Computed values

Compound  Case  Theory  Remark  Result
Al(CH₃CH(CH₂)CH₃)Br₂ adsorbate on the Al-terminated ZrAl₃(110) surface (D0₂₃ structure)  -  detailed balance with unit sticking on r2SCAN+rVV10//rev-vdW-DF2  the same calculation in rev-vdW-DF2 missed its lab check on binding energies  common logarithm of the desorption rate coefficient k_des in s⁻¹ at 200 °C -5.5; common logarithm of the desorption rate coefficient k_des in s⁻¹ at 300 °C -1.4; common logarithm of the desorption rate coefficient k_des in s⁻¹ at 400 °C 1.4
Al(iPr-amd)(CH₃)₂ adsorbed at the Al-terminated Ni₂Al₃(101̄1) surface  iPr-amd: N,N'-diisopropylacetamidinate  detailed balance with unit sticking on r2SCAN+rVV10//rev-vdW-DF2  the same calculation in rev-vdW-DF2 missed its lab check on binding energies; some starts fell apart, so it may be short-lived  common logarithm of the desorption rate coefficient k_des in s⁻¹ at 200 °C 2.2; common logarithm of the desorption rate coefficient k_des in s⁻¹ at 300 °C 5.6; common logarithm of the desorption rate coefficient k_des in s⁻¹ at 400 °C 8.0
adsorbed HCN on Ir(100)  -  detailed balance with unit sticking on r2SCAN+rVV10//rev-vdW-DF2  the same calculation in rev-vdW-DF2 missed its lab check on binding energies  common logarithm of the desorption rate coefficient k_des in s⁻¹ at 200 °C -9.1; common logarithm of the desorption rate coefficient k_des in s⁻¹ at 300 °C -4.5; common logarithm of the desorption rate coefficient k_des in s⁻¹ at 400 °C -1.3
adsorbed CH₃CH₂CH₃ on Co/Si-terminated CoSi₂(110)  -  detailed balance with unit sticking on rev-vdW-DF2  this method missed its lab check on binding energies  common logarithm of the desorption rate coefficient k_des in s⁻¹ at 200 °C 11.6; common logarithm of the desorption rate coefficient k_des in s⁻¹ at 300 °C 12.2; common logarithm of the desorption rate coefficient k_des in s⁻¹ at 400 °C 12.5
adsorbed NO on Si/Ti-terminated Ti₅Si₃(0001)  -  detailed balance with unit sticking on rev-vdW-DF2  this method missed its lab check on binding energies; the program warned about an electronic state  common logarithm of the desorption rate coefficient k_des in s⁻¹ at 200 °C -33.2; common logarithm of the desorption rate coefficient k_des in s⁻¹ at 300 °C -24.5; common logarithm of the desorption rate coefficient k_des in s⁻¹ at 400 °C -18.4
adsorbed HF on Al/Ru-terminated RuAl(110)  -  detailed balance with unit sticking on r2SCAN+rVV10//rev-vdW-DF2  the same calculation in rev-vdW-DF2 missed its lab check on binding energies; the slab's lower magnetic state isn't used  common logarithm of the desorption rate coefficient k_des in s⁻¹ at 200 °C 10.5; common logarithm of the desorption rate coefficient k_des in s⁻¹ at 300 °C 11.0; common logarithm of the desorption rate coefficient k_des in s⁻¹ at 400 °C 11.4
ZrCp2Cl2 adsorbed on Si-terminated ZrSi2(021) (axes c < a < b)  -  detailed balance with unit sticking on r2SCAN+rVV10//rev-vdW-DF2  the same calculation in rev-vdW-DF2 missed its lab check on binding energies  common logarithm of the desorption rate coefficient k_des in s⁻¹ at 200 °C 7.1; common logarithm of the desorption rate coefficient k_des in s⁻¹ at 300 °C 9.0; common logarithm of the desorption rate coefficient k_des in s⁻¹ at 400 °C 10.2
BH₂N(C(CH₃)(NCH(CH₃)₂))(CH(CH₃)₂) in the adsorbed state on (0001)-oriented cobalt  -  detailed balance with unit sticking on rev-vdW-DF2  this method missed its lab check on binding energies; a lower, chelated state may have been missed  common logarithm of the desorption rate coefficient k_des in s⁻¹ at 300 °C 0.1
N(CH₃)₃ on θ-CuAl₂(101), Al/Cu termination  -  detailed balance with unit sticking on rev-vdW-DF2  this method missed its lab check on binding energies  common logarithm of the desorption rate coefficient k_des in s⁻¹ at 200 °C 6.4; common logarithm of the desorption rate coefficient k_des in s⁻¹ at 300 °C 8.1; common logarithm of the desorption rate coefficient k_des in s⁻¹ at 400 °C 9.3
Al(CH3CH(CH2)CH3)2(Me-amd) adsorbed on Al-terminated NiAl(100)  Me-amd: N,N'-dimethylacetamidinate  detailed balance with unit sticking on rev-vdW-DF2  this method missed its lab check on binding energies; some starts fell apart, so it may be short-lived  common logarithm of the desorption rate coefficient k_des in s⁻¹ at 200 °C -10.3; common logarithm of the desorption rate coefficient k_des in s⁻¹ at 300 °C -4.6; common logarithm of the desorption rate coefficient k_des in s⁻¹ at 400 °C -0.7